compound, space group, case, theory, remark, result
InAl3As2Sb2, "P3m1, #156", "tin dopant on an arsenic site (SnAs) (next to 4 Al), 1-in-8 replacement", HSE06, -, calculated widest gap in the density of states around EF 0.738 eV; calculated E_LUMO − E_HOMO 0.000 eV
Hf4Zr2GaBi2, "Amm2, #38", -, PET-OMAD-S (machine-learned potential), -, Debye temperature from elastic wave velocities 242.4 K
YRh3Sn2, "P6mm, #183", -, HSE06, -, D(E) averaged from about 0.4 eV below to about 0.4 eV above EF 0.240 states/eV per atom
TiNbAlN, "P-6m2, #187", "(11-20) facet, 6.0 Å slab", r2SCAN, -, D(E) averaged from about 0.2 eV below to about 0.2 eV above EF 0.582 states/eV per atom
La3RhPt2In3, "P-62m, #189", "(10-10) facet, 13.3 Å slab", HSE06, doubtful: it includes the strain energy of another functional's geometry, surface energy per unit area 1.13 J/m²
L12 ZrPt3, -, "(111) facet, 6.9 Å slab", PBEsol, -, surface energy per unit area 2.08 J/m²
K2RuBr6, "C2/m, #12", "(110) facet, 11.7 Å slab", r2SCAN, -, highest spin moment of any atom 1.518 μ_B
ZrTiTaGe2, "Cmmm, #65", -, r2SCAN, -, transverse wave speed cT in a polycrystalline solid 3.291 km/s; Debye temperature from elastic wave velocities 420.7 K
TaRu3B, "Pm-3m, #221", "niobium dopant on a tantalum site (NbTa), 1-in-8 replacement", r2SCAN+D3(BJ), -, D(E) averaged from about 0.4 eV below to about 0.4 eV above EF 0.281 states/eV per atom
Y2RuIr3Ga4, "P-4m2, #115", -, r2SCAN, -, D(E) averaged from about 0.4 eV below to about 0.4 eV above EF 0.468 states/eV per atom
Ru3CoAl4, I4/mmm, "(100) surface, 10.4 Å film", LDA, -, vacuum work function 5.03 eV
Mg4Sc5Ni, "P4/mmm, #123", -, PBEsol, -, mean atomic volume 21.3 Å³/atom
MgB2S4, I4/m, "(101) surface, 12.3 Å film", HISS, -, CBM depth below vacuum 3.33 eV
BaSr, "P-3m1, #164", "(10-10) facet, 3.7 Å slab", MS0, -, vacuum work function 2.34 eV
MnCo5, "P4/mmm, #123", "(110) facet, 6.9 Å slab", PBEsol, -, spin polarization P close to the Fermi level -46.86 %; highest spin moment of any atom 3.673 μ_B
PdNiP, -, "(100) slab, approximately 14 Å thick, indexed in the unit cell of the ordered structure", PBEsol, -, vacuum work function 5.15 eV
Ag2CuSnSe4, "I-4, #82", "gold dopant on a copper site (AuCu), 1-in-4 replacement", r2SCAN+rVV10, doubtful: it includes the strain energy of another functional's geometry, substitution energy E_sub 0.84 eV
BaCrP2O7, "P-1, #2", "gold dopant on a chromium site (AuCr), 1-in-4 replacement", PBEsol+DMFT, -, largest paramagnetic-state d-shell local moment at long times 3.940 μ_B; largest instantaneous d-shell magnetic moment 3.979 μ_B
Mg2Pd4AuBi, "R-3m, #166", "neutral gold vacancy (VAu), supercell size: 32 atoms", r2SCAN, -, average displacement of first-nearest-neighbor atoms away from the defect site -0.066 angstrom; maximum atomic displacement in the host lattice 0.182 angstrom
Cs2SiF6, Fm-3m, "Ga substituting for Si, 1 in 4", PBEsol, -, substitution energy E_sub 6.67 eV
CuIn2Sb2, "P2_1/c, #14", "(001) facet, 8.4 Å slab", HISS+SOC, doubtful: it includes the strain energy of another functional's geometry, surface energy per unit area 0.34 J/m²
Zr4Fe2As3, "Amm2, #38", -, PBEsol, -, mean atomic volume 16.4 Å³/atom
HfTi2Pt4Sb4, I-42m, "Ta substituting for Ti, 1 in 8", WC, doubtful, total magnetic moment per cell 0.463 μ_B; highest spin moment of any atom 0.106 μ_B
PtV2Te6, -, "neutral tellurium vacancy (Vac_Te) (next to 1 Pt and 2 V) in a sheet, supercell size: 27 atoms", r2SCAN, -, D(E) averaged from about 0.4 eV below to about 0.4 eV above EF 0.404 states/eV per atom; spin polarization P close to the Fermi level 51.42 %; highest spin moment of any atom 1.914 μ_B